DFT-r2SCAN predicts that the point defect Znᵢ in ordered Ga₀.₇₅Al₀.₂₅P (P4̄3m) (alloy with an ordered atomic arrangement) (remark: the guest may have taken a host atom's site) has a d_min(Zn–P), q = 0 of 2.24 Å.